Calculated properties

SevenNet-l3i5 (machine-learned potential) gives the neutral point defect Va<sub>S</sub> (next to 6 Y) in trigonal MgY<sub>2</sub>S<sub>3</sub> in No. 164 (24-atom cell, chemical potentials of the pure elements) an E<sub>f</sub> of 4.15 eV. HSE06+D3 gives the neutral point defect Va<sub>S</sub> (site 1 of 2) in triclinic AuSbS<sub>2</sub> in No. 2 (supercell of 32 atoms) a computed largest energy gap near the Fermi level of 1.452 eV and a computed occupied-unoccupied gap of 1.452 eV. PET-OMAD-S (machine-learned potential) gives NbIr2Cu in I4/mmm a formation energy of -0.37 eV atom⁻¹. HISS gives the neutral point defect H<sub>i</sub> in monoclinic ZrCo<sub>3</sub>Si<sub>2</sub> in No. 12 (supercell of 36 atoms) a DOS within ~0.4 eV of E<sub>F</sub> of 0.295 states/eV per atom. BEEF-vdW gives the tetragonal VSn (110) surface in No. 139 (9.0 Å thick) a DOS within ~0.2 eV of E<sub>F</sub> of 1.032 states/eV per atom. MACE-MPA-0 (machine-learned potential) gives the point defect Cd<sub>Al</sub> in hexagonal Sc<sub>3</sub>RhAl<sub>3</sub>Si<sub>2</sub> in No. 189 (1/9 substitution) an energy of substitution of 1.03 eV. r²SCAN+rVV10+SOC gives monoclinic Pb<sub>3</sub>SnSSe<sub>3</sub> in No. 8 (remark: doubtful: the gap is so narrow that the bands may be crossed or inverted) a computed minimum vertical band gap of 0.140 eV. HSE06+D3(BJ) gives the point defect Pt<sub>Sb</sub> (site 3 of 3) in trigonal SbTe in No. 164 (1/18 substitution) a computed occupied-unoccupied gap of 0.000 eV. DFT-r2SCAN gives the (100) surface of ScRu2P2 in I4/mmm (4.0 Å film) a work function of 4.66 eV. DFT-HSE06 gives monoclinic Ba<sub>2</sub>GeSe<sub>4</sub> in No. 11 a computed largest energy gap near the Fermi level of 2.424 eV and a computed occupied-unoccupied gap of 2.424 eV. DFT-r2SCAN predicts that the tetragonal Pb<sub>4</sub>GeTe<sub>5</sub> (110) surface in No. 79 (21.3 Å thick) has an electron affinity (EA) of 3.35 eV. DFT-r2SCAN gives rhombohedral BaPtZnIn in No. 160 a DOS within ~0.2 eV of E<sub>F</sub> of 0.435 states/eV per atom and an avg. Fermi velocity v<sub>F</sub> of 5.106 10⁵ m/s. BLYP predicts that the neutral point defect H<sub>i</sub> in monoclinic Ag<sub>2</sub>Cr<sub>3</sub>TaS<sub>8</sub> in No. 10 (supercell of 28 atoms) (remark: not the ground state) has a total magnetization of the cell of 19 Bohr magnetons and a maximum spin magnetic moment on a single atom of 2.821 Bohr magnetons. DFT-r2SCAN gives RuSn5Pb3 in P-62m (remark: doubtful: the cell and its end members may not have kept one structure) an enthalpy of mixing ΔH<sub>mix</sub> from the P-62m end members RuSn<sub>8</sub> and RuPb<sub>8</sub> of -20.50 meV atom⁻¹. PET-MAD-S 1.6 (machine-learned potential) predicts that monoclinic La<sub>6</sub>Pd<sub>3</sub>PtGe<sub>4</sub> in No. 5 has a bulk elastic modulus of 59 GPa. DFT-r2SCAN predicts that the orthorhombic Ba<sub>2</sub>CuZn (010) surface in No. 38 (14.0 Å thick) has a ⟨d<sub>NN</sub>⟩ of 2.903 angstrom, a slab thickness between the outermost nuclei of 12.06 angstrom and a minimum interatomic distance of 2.527 angstrom. r²SCAN+SOC gives the orthorhombic BaMgF<sub>4</sub> (010) surface in No. 63 (14.4 Å thick) a specific surface energy of 0.34 J/m². DFT-HSE06 gives the (11-20) surface of CsCrSe2 in R-3m (9.6 Å film) a net magnetic moment μ of 0.75 μB/atom. DFT-r2SCAN predicts that a neutral Ir-on-Sc antisite in Sc3IrGa5 in P31m (27-atom cell, from the pure elements) has an E<sub>f</sub> of 2.58 eV. vdW-DF-cx gives a (101) film of Ag2Cu3 (about 8 Å thick, with Ir for the outermost Ag) a DOS within ~0.2 eV of E<sub>F</sub> of 0.579 states/eV per atom. SevenNet-0 (machine-learned potential) predicts that orthorhombic PdAu<sub>5</sub>Cu<sub>4</sub> in No. 65 has a mean atomic volume of 15.4 Å³ per atom. AM05 gives the monoclinic GeO<sub>2</sub> (001) surface in No. 12 (10.6 Å thick) (remark: doubtful: it includes the strain energy of another functional's geometry) a specific surface energy of 0.52 J/m². DFT-r2SCAN predicts that the (10-10) surface of YCuZn in P-62m (18.3 Å film) has a specific surface energy of 1.59 J/m². DFT-PBEsol predicts that the (001) surface of TeSe in P212121 (16.8 Å film) has a ⟨d<sub>NN</sub>⟩ of 2.567 angstrom, a slab thickness between the outermost nuclei of 15.20 angstrom and a minimum interatomic distance of 2.526 angstrom. SevenNet-l3i5 (machine-learned potential) gives a neutral Sr interstitial in Sr2IrNi in R3m (28-atom cell, from the pure elements) an E<sub>f</sub> of 1.36 eV. optB88-vdW predicts that CdGa2SiO6 in P-3m1 has a computed largest energy gap near the Fermi level of 0.539 eV and a computed occupied-unoccupied gap of 0.539 eV. r²SCAN+D3(BJ) gives trigonal Hf<sub>3</sub>Sn<sub>2</sub>S<sub>3</sub>Se<sub>7</sub> in No. 156 a cell parameter a of 3.742 angstrom and a cell length c of 30.72 angstrom. DFT-HSE06 predicts that a film, in (100) orientation, of HfZrMo (thickness ~8 Å, Ti replacing the outermost Zr atoms) has a work function of 3.29 eV. PET-OMat-S (machine-learned potential) predicts that the (110) surface of Cu2HgSiSe2Te2 in Fmm2 (14.8 Å film) has a specific surface energy of 0.32 J/m². DFT-HSE06 gives a neutral Rb vacancy in Rb2NaRhBr6 in P-3m1 (30-atom cell) (remark: doubtful: the k-mesh, or the interpolation on it, may be too coarse) a computed largest energy gap near the Fermi level of 1.537 eV and a computed occupied-unoccupied gap of 0.255 eV. vdW-DF3-opt2 predicts that the point defect Al<sub>In</sub> (site 2 of 2) in epsilon-InSe (1/16 substitution) has an energy of substitution of -0.51 eV. DFT-PBEsol predicts that a neutral Cd vacancy (site 3 of 3) in Cd5ZnS6 in R3 (24-atom cell, from the pure elements) (remark: doubtful) has an E<sub>f</sub> of 4.04 eV.